Simulation summary

Sn2S2TeSe (P3m1) | optB88-vdW | volume: 27 Å³ per atom